With r2SCAN, we obtain for N at the Σ5 (210)[001] symmetric tilt grain boundary in fcc Rh (interstitial, 6.19 solute atoms per nm²) a nearest-neighbour N–Rh spacing (minimum) of 1.94 Å, a net Bader charge of the N solute atom of -0.89 e and a normal expansion relative to the clean grain boundary of 0.42 Å.